{"formula": "trigonal ordered In0.5Al0.5As0.5P0.5", "sg": "P3m1, #156", "case": "Si replacing As (Si_As), 1 in 9", "xc": "r2SCAN", "unit-cell parameter a [Å]": 4.079, "unit cell dimension c [Å]": 6.733, "mean distance between the dopant and its 4 nearest neighbours [Å]": 2.478, "volume change per atom [%]": 0.008}
{"formula": "rhombohedral LaN3O6", "sg": "R3m, #160", "case": "C replacing N (C_N), 6.67% C", "xc": "PBEsol", "unit-cell parameter a [Å]": 10.51, "unit cell dimension c [Å]": 4.254, "mean distance between the dopant and its 2 nearest neighbours [Å]": 1.162, "volume change per atom [%]": 0.529}
{"formula": "orthorhombic RuB2 (ruthenium diboride)", "sg": "Pmmn, #59", "case": "Co replacing Ru (Co_Ru), 1 in 8", "xc": "r2SCAN", "unit-cell parameter a [Å]": 2.866, "unit-cell edge length b [Å]": 4.617, "unit cell dimension c [Å]": 4.008, "mean distance between the dopant and its 8 nearest neighbours [Å]": 2.123, "volume change per atom [%]": -1.581}
{"formula": "hexagonal ZrLu2Ba", "sg": "P-6m2, #187", "xc": "PBEsol", "unit-cell parameter a [Å]": 3.463, "unit cell dimension c [Å]": 11.64, "ρ [g/cc]": 7.950, "average nearest-neighbor distance ⟨d_NN⟩ [Å]": 3.266, "shortest nearest-neighbor distance [Å]": 3.200}
{"formula": "tetragonal Sr4As2O", "sg": "I4/mmm, #139", "case": "Sb replacing As (Sb_As), 1 in 10", "xc": "r2SCAN", "unit-cell parameter a [Å]": 4.865, "unit cell dimension c [Å]": 16.52, "mean distance between the dopant and its 9 nearest neighbours [Å]": 3.450, "volume change per atom [%]": 1.324}
{"formula": "hexagonal CoRh", "sg": "P-6m2, #187", "case": "Pd replacing Co (Pd_Co), 8.33% Pd", "xc": "PBE", "unit-cell parameter a [Å]": 2.665, "unit cell dimension c [Å]": 4.237, "mean distance between the dopant and its 12 nearest neighbours [Å]": 2.683, "volume change per atom [%]": 1.341}
{"formula": "cubic AlZnPd", "sg": "F-43m, #216", "xc": "PBEsol", "unit-cell parameter a [Å]": 5.864, "ρ [g/cc]": 6.546, "average nearest-neighbor distance ⟨d_NN⟩ [Å]": 2.539, "shortest nearest-neighbor distance [Å]": 2.539}
{"formula": "trigonal ordered In0.25Ga0.75S", "sg": "P3m1, #156", "case": "Zn replacing Ga (Zn_Ga) (site 2 of 3), 1 in 12", "xc": "PBE+D3(BJ)", "unit-cell parameter a [Å]": 3.672, "unit cell dimension c [Å]": 15.42, "mean distance between the dopant and its 4 nearest neighbours [Å]": 2.363, "volume change per atom [%]": -0.878}